Computed values

Q: What does r²SCAN give for tetragonal WTaSi$_{4}$ in P4/mmm, #123?
A: The total magnetic moment per atom is 0.0 μB per atom.

Task: estimate the r2SCAN+rVV10 result for orthorhombic GaAsHBr in Pmn2$_{1}$, #31.
Answer: total magnetic moment per atom 0.0 μB per atom

Task: estimate the r2SCAN+rVV10 result for AcCdIn in P63mc.
Answer: total magnetic moment per atom 0.0 μB per atom

Q: What does r²SCAN give for cubic AlLa$_{3}$O in Pm$\bar{3}$m, #221?
A: The total magnetic moment per atom is 0.0 μB per atom.

Task: estimate the r²SCAN result for orthorhombic Pd$_{2}$I$_{3}$Br in C222$_{1}$, #20.
Answer: total magnetic moment per atom 0.0 μB per atom

Task: estimate the r2SCAN+rVV10 result for monoclinic PtP$_{2}$S$_{6}$ in C2, #5.
Answer: total magnetic moment per atom 0.0 μB per atom

Q: What does r2SCAN+rVV10 give for orthorhombic GaCl$_{2}$F in Immm, #71?
A: The total magnetic moment per atom is 0.0 μB per atom.

Task: estimate the r2SCAN+rVV10 result for tetragonal SnGa$_{4}$Sb$_{2}$Te in I$\bar{4}$2m, #121.
Answer: total magnetic moment per atom 0.0 μB per atom

Task: estimate the r²SCAN result for tetragonal Cr$_{3}$Li$_{8}$Si$_{6}$F$_{6}$ in I4/mmm, #139 (remark: the magnetic order is undecided).
Answer: total magnetic moment per atom 0.1 μB per atom

Q: What does r²SCAN give for cubic TiNaO$_{2}$ in Fd$\bar{3}$m, #227 (remark: the magnetic order is undecided)?
A: The total magnetic moment per atom is 0.0 μB per atom.

Q: What does r2SCAN+rVV10 give for orthorhombic AlGaLiAsTe$_{2}$ in Cmc2$_{1}$, #36?
A: The total magnetic moment per atom is 0.0 μB per atom.

Q: What does r²SCAN give for TlNO3-III in Pnma?
A: The total magnetic moment per atom is 0.0 μB per atom.

Task: estimate the r²SCAN result for rhombohedral Nb$_{2}$NaKO$_{6}$ in R3, #146.
Answer: total magnetic moment per atom 0.0 μB per atom

Task: estimate the HSE06+D3 result for trigonal Mg$_{2}$P$_{2}$Se$_{6}$ in P$\bar{3}$1c, #163.
Answer: total magnetic moment per atom 0.0 μB per atom

Q: What does r²SCAN give for hexagonal Tc$_{2}$MoC$_{2}$ in P6$_{3}$/mmc, #194?
A: The total magnetic moment per atom is 0.0 μB per atom.

Task: estimate the r²SCAN result for tetragonal CuSiP$_{2}$ in I$\bar{4}$2d, #122.
Answer: total magnetic moment per atom 0.0 μB per atom